DFT results

(101) surface of α-cristobalite SiO2 with 4.9 Q³ silanols/nm², band of the C-C stretch of CH2 bonded to C and Si (mixed with the C-C stretch of CH3 bonded to C; one mode per cell) at the reacting site after the step O-H* + Si(nPr)(OMe)3 → O-Si(nPr)(OMe)2* + MeOH, 1.6 nm² cell by r2SCAN+rVV10 (remark: such values missed their lab check in r2SCAN+rVV10; the product may have lower forms) → vibrational frequency in the harmonic approximation 891 cm-1